According to the study of adsorption in BEEF-vdW (on RPBE's structures), the (100) surface of MgNi5As2 (P21/m) (slab: large) has a Bayesian error estimate σ for the adsorption energy of hydrogen (BEEF-vdW) of 0.11 eV, a Bayesian error estimate σ for the adsorption energy of sulfur (BEEF-vdW) of 0.19 eV and a BEEF-vdW ensemble uncertainty in the adsorption energy difference between H and S of 0.21 eV.
According to r²SCAN, the (211) facet of CsCl-type CuPd has a surface energy of 1.8 J m-2.
According to RPA on RPBE's orbitals, for r²SCAN+rVV10's lowest face, NaCl-type ScSb has a surface energy γ (RPA) of 0.70 J m-2.
At the r²SCAN+rVV10 level, inverse spinel In2MgO4 (Imma, #74) shows a mass per unit volume of 6.07 g/cm3, a signed distance to the hull of all other phases (positive above) of 38 meV atom⁻¹ and a cohesive energy Ec of 4.82 eV atom⁻¹.